First-principles data

r2SCAN+rVV10 gives VRbCs₄O₄ in I4₁/a a ΔH_f of -1.83 eV/atom.
Experiment gives Zr0.5Ti0.5O2 (disordered (high-temperature form), Pbcn) a static permittivity of 42.4 (ceramic, at 8.3 GHz, 94% dense, quenched, cation-disordered). r2SCAN gives ordered Zr₀.₅Ti₀.₅O₂ in Pc a static dielectric constant κ of 42.7.
r2SCAN+rVV10 gives Mg2RuH4 in Cmcm a net spin moment of 0.00 μ_B/atom.
r2SCAN+rVV10 gives ScTe in P4/nmm a ΔH_f of -1.30 eV/atom.
AMSET (r2SCAN's bands fitted to HSE06's, with spin-orbit coupling) gives TiPb₂GeO₆ in I4mm (temperature: 300, bands: hse06, carriers: holes, doping: 19) a Seebeck coefficient calculated with AMSET at 300 K and a hole concentration of 10¹⁹ cm⁻³ of 250 μV/K, an AMSET power factor S²σ at optimal hole doping at 300 K of 13.2 μW/(cm K²) and a peak p-type ZT at 300 K with an assumed lattice thermal conductivity of 0.27.
r2SCAN predicts that NiZrGe in Pnma has a mean atomic volume of 15.5 Å^3/atom.
r2SCAN+rVV10 predicts that SnPdLuLi in F4̄3m has a mean atomic volume of 17.9 Å^3/atom.
PBE predicts that PdH in Fm-3m has a net spin moment of 0.00 μ_B/atom.
r2SCAN predicts that Ru₂SrP₂ in I4/mmm has a mass per unit volume of 6.34 g/cc, an energy relative to competing phases of -221 meV per atom, a cohesive energy per atom of 5.28 eV/atom and a density of states at the Fermi energy of 0.31 per eV per atom.
r2SCAN gives ordered TlTe₀.₅S₁.₅ in Pnma an ion-clamped dielectric constant of 7.12.
r2SCAN predicts that CdNaAs in Pca2₁ has a mass per unit volume of 4.52 g/cc and an energy relative to competing phases of 61 meV per atom.
r2SCAN+rVV10 gives Sc₂PCl₂ in P3̄m1 an exfoliation energy normalised by in-plane area of 14.1 meV/Å².
r2SCAN predicts that simmonsite AlLiNa₂F₆ has a ΔH_f of -3.44 eV/atom.
r2SCAN with the coupling to phonons predicts that Ga₃InZn in I4mm has a γ (r2SCAN) of 7.32 mJ/(mol K²).
HSE06 predicts that NaZnSiO₄H in P2₁2₁2₁ has a calculated minimum direct band gap of 5.38 eV.
HSE06 gives InTlBr₂ in Fm3̄m a calculated minimum direct band gap of 1.89 eV.
PET-OMat, anharmonic (SCPH), static frequency at 300 K, on a structure that the potential relaxed and DFT didn't predicts that CdNi₆MgN₂ in Fm3̄m (temperature: 300) has a static ω(Γ) of the lowest optical branch at T = 300 K (SCPH, MLIP) of 79 cm-1.
r2SCAN+rVV10 gives Mo₃BaTe₃ in P6₃/m (wavelength: 633, thickness: 10) a b* of -2, a CIE 1976 a,b chroma of 3, a flat-surface solar absorptance of 61 %, a visible light transmission (VLT) at 10 nm film thickness of 32 %, a width of the energy window where the principal components of Re ε differ in sign of 0.21 eV and an absolute reflectance anisotropy between polarizations at 633 nm of 3 points.
PBEsol gives Ni₂LiNaGe₂ in P4mm a bulk resistivity at room temperature of 40.5 micro-ohm cm.
G0W0@r2SCAN, before the exciton gives Na2HgSiS4 in I-4 a calculated G0W0 band gap without excitonic effects of 3.82 eV.
r2SCAN+rVV10 gives sulvanite (VCu₃S₄) a calculated Kane energy E_P of the lowest direct interband transition of 0.00 eV.
r2SCAN predicts that SiOS in I212121 has a ΔH_f of -1.78 eV/atom.
r2SCAN+rVV10 gives K2PtH5 in P4/mmm a largest principal value of ω_p of 5.75 eV and a maximum-to-median ratio of the three principal plasma frequencies of 4.0.
r2SCAN predicts that Pt₉Pd₆IrP₂ in Cm has a ΔH_f of -0.19 eV/atom.